Calculated properties

formula & space group & case & functional & result \\
\hline
YLa₃O₆ & #148 & - & r²SCAN with independent particles and HSE06's gap, at long wavelengths & long-wave birefringence by independent particles 0.009; long-wave refractive index by independent particles 1.93 \\
Hf3PtN & Pnma & (100) surface & DFT-r2SCAN & surface energy 2.2 J/m2 \\